| formula | system | method | result |
|---|---|---|---|
| intermediate in the gas-phase ligand metathesis SiBr4 + AlH3 → SiHBr3 + AlH2Br | spin multiplicity 1, containing both the breaking and the forming bonds | ωB97X-D3(BJ) | Al–Br distance (bond formed in the reaction) 2.45 Å; bond order (Mayer) of the Al–Br bond formed on going from reactants to products 0.60 |
| gaseous AlBr3(PMe3)⁺ | doublet, cation of: tribromo(trimethylphosphine)aluminium | ωB97X-D3(BJ) | center–ligand internuclear distance R(Al–Br) 2.230 Å; Al–P distance 2.733 Å; smallest Br–Al–Br bond angle 120 deg; widest Br–Al–Br angle 121 deg; min ∠Br-Al-P 86 deg; largest angle subtended at Al by Br and P 90 deg |